trigonal W2Ir3Ru3 in No. 164, on the lattice of Nb2Ir3Ru3 / SCAN / N(E) within ~0.4 eV of EF 0.541 states/eV per atom